Computed values

DFT-r2SCAN run on interstitial hydrogen in amorphous indium zinc oxide (In:Zn = 1:2), q = +1, H attached to an O that binds Zn at 1.92 Å, Zn at 2.02 Å and In at 2.34 Å, with the second-nearest O 1.48 Å from H (remark: a learned potential made the glass; this method's wavenumbers just missed their lab check) finished: ω(O-H), harmonic stretch = 2452 1/cm, bond length d(O-H) = 1.031 angstrom, Bader charge of the hydrogen atom = 0.62 e
LDA on r2SCAN+rVV10 geometries run on a free-standing (111) film of 2 cation layers cut from cubic P-43m ZrO2, bare (remark: not checked against measurements; the film left that phase as it relaxed, and what it became depends on the search) finished: slab energy in excess of the bulk crystal divided by the total area of both surfaces = 1.316 J m⁻², energy above the bulk monoclinic (P21/c) polymorph = 991.2 meV per cation, absolute electrostatic potential energy difference between the vacuum regions on either side of the slab = 0.00 eV
DFT-r2SCAN run on 4H-SiC:Sn (P63mc, 0.781% of C sites, [Sn] = 3.8×10²⁰ cm⁻³), neutral dopants periodically arranged on hexagonal sites (4 Si neighbors, symmetry 3m), undoped lattice constants from r2SCAN, SOC omitted (remark: not checked against measurements; another form is close in energy, and other methods may prefer it) finished: number of free carriers per dopant atom in the host bands = 0.00
transition-state theory on r2SCAN+rVV10 run on a-Al2O3 (7.2 OH/nm²), reaction O-H* + SiPh(OMe)3 → O-SiPh(OMe)2* + MeOH (SiPh(OMe)3 = trimethoxy(phenyl)silane), 2.22 nm² supercell, gas pressure 10 Pa (remark: this method missed its lab check on sticking probabilities; a higher saddle may lie on the way; a lower path may exist; an unconfirmed saddle; one patch of a glass that a learned potential made; the saddle may be that of another motion; the slab has a lower form; with estimated vibrations) finished: lg(r_net / s⁻¹) per site, competing pathways excluded, T = 150 °C = 4.3, lg(r_net / s⁻¹) per site, competing pathways excluded, T = 250 °C = 4.2, lg(r_net / s⁻¹) per site, competing pathways excluded, T = 350 °C = 4.2, lg(r_net / s⁻¹) per site, competing pathways excluded, T = 450 °C = 4.0
LAK on r2SCAN geometries run on In-Ga-Zn oxide (amorphous, 2:2:1 metal atomic ratio), O atom (bonded to 1 In and 2 Ga at 1.84 to 2.14 Å), defect-free, melt-quenched sample 4 (remark: such values missed their lab check; a learned potential made the glass) finished: ¹⁷O quadrupole coupling constant (C_Q) = 5.19 MHz
HSE06 ΔSCF on r2SCAN geometries run on 4H-SiC, C self-interstitial paired with an interstitial O atom, 4H polytype, charge +2, on the C site with 4 Si at 1.88 to 1.90 Å, atom: Si with 1 O at 1.67 Å and 3 C at 1.83 to 1.87 Å, 1.7 Å from the defect (remark: such values missed their lab check; the frozen core may make Si's shifts 10 to 20% too large) finished: Si 2p core-level shift relative to the same site in the perfect crystal = 1.47 eV, Si 2p core-level binding energy shift relative to the average over Si sites in the perfect crystal = 1.49 eV
PBEsol + transition-state theory with r2SCAN vibrations run on Al3Li in Pm-3m, 0.2 at.% excess Al (remark: the same calculation in r2SCAN missed its lab check on diffusion in compounds; a lower path may exist) finished: local Arrhenius slope at 300 °C, as an activation energy, of the net-transport (not tracer) diffusivity of Li = 1.85 eV, log10 D_Li (cm²/s) at 100 °C, net transport, not tracer = -24.4, log10 D_Li (cm²/s) at 300 °C, net transport, not tracer = -16.1, log10 D_Li (cm²/s) at 400 °C, net transport, not tracer = -13.7
DFT-r2SCAN run on layered hexagonal phase of Al0.67Sc0.33N with a gallium cation fraction of 16.7%, constrained to stay flat, on a wurtzite-phase (0001) template at +2% epitaxial strain, single quasirandom Al24Sc16Ga8N48 supercell (remark: not checked against measurements) finished: energy above the wurtzite film = 163.9 meV per formula unit
r2SCAN on r2SCAN+rVV10 geometries run on α-cristobalite SiO2(101) with 4.9 single silanols per nm², surface O atom (bonded to Si, and to Al of the adsorbate; 0.3 Å below the adsorbate-free surface's top heavy atom) beside the adsorbed product of the step O-AlEt2* + NH3 → O-AlEt(NH2)* + C2H6 (earlier: AlEt3 monomer binds at O-H and loses Et as C2H6), coverage 0.61 per nm² (remark: the product may have lower forms) finished: ground-state partial charge on O from Bader analysis = -1.63 e, Bader charge on O in the core-hole state, including the charge of the hole = -0.89 e
HSE06+rVV10 on r2SCAN+rVV10 geometries run on Ti adatom on freestanding pristine 1H-MoS2 monolayer, biaxially stretched by 2% (remark: the same calculation in r2SCAN+rVV10 missed its lab check) finished: adsorption energy at the most stable site, relative to the isolated atom (positive = bound) = 2.55 eV, energy at the penetration transition state, referenced to the free atom = -1.59 eV
RPBE//r2SCAN+rVV10 run on clean (100)-oriented TiN surface, full inhibitor layer of pentanenitrile (bound by BuCN → C5H8N* + ½ H2), surface cell area 1.78 nm², 2.8 molecules nm⁻² (remark: r2SCAN+rVV10 missed its lab check on layers' densities and losses) finished: mean ΔE_r per molecule = 0.35 eV, adsorption reaction energy of the weakest-bound molecule in the layer (negative = exothermic) = 0.45 eV
r2SCAN-D4/SMD//B3LYP-D4 run on the aqueous cleavage of the Si-F bond of SiF3-F by HO2⁻ (keeping its O-O bond), 3 further explicit waters, etchant at 1 mol/L, associative path (remark: this method missed its lab check) finished: Gibbs energy of the fourth transition state relative to the separated reactants (Si-F breaks and 3 H transfers, 25 °C) = -36.9 kJ/mol, free energy of the product complex with respect to the isolated reactants at 25 °C = -60.2 kJ mol⁻¹